Calculated properties

a Pca2_1 Hf₀.₅Zr₀.₅O₂ (001) slab in vacuum (2 cation layers) (c as the polar axis, Hf layers alternating with Zr layers, 26 Å² surface cell with 1 H⁺ bound to the negative side and 1 OH⁻ to the positive side) was studied in r2SCAN+rVV10 (remark: not checked against measurements; it may have no barrier to the lower form; only metastable), where its interplanar spacing of cation planes 1 and 2, indexed from the surface the polarization points toward equals 2.382 Å. Within r2SCAN+rVV10, a Pca2_1 ZrO₂ (001) slab in vacuum (6 cation layers) (polar axis c, in-plane lattice relaxed, with areas as cut, with 1 × (OH⁻ added on the positive face and H⁺ added on the negative face) per 27 Å² cell) (remark: not checked against measurements) is found to have an interplanar spacing of cation planes 1 and 2, indexed from the surface the polarization points toward of 2.442 Å, an interplanar spacing of cation planes 2 and 3, indexed from the surface the polarization points toward of 2.535 Å, an interplanar spacing of cation planes 3 and 4, indexed from the surface the polarization points toward of 2.530 Å, an interplanar spacing of cation planes 4 and 5, indexed from the surface the polarization points toward of 2.560 Å and an interplanar spacing of cation planes 5 and 6, indexed from the surface the polarization points toward of 2.511 Å. a Pca2_1 HfO₂ (111) slab in vacuum (2 cation layers) (polarized along c, with F⁻ adsorbates on the positive surface and fluorine substituted for oxygen on the negative, each at a coverage of 1 per 45 Å²) was studied in r2SCAN+rVV10 (remark: not checked against measurements), where its interplanar spacing of cation planes 1 and 2, indexed from the surface the polarization points toward equals 2.934 Å.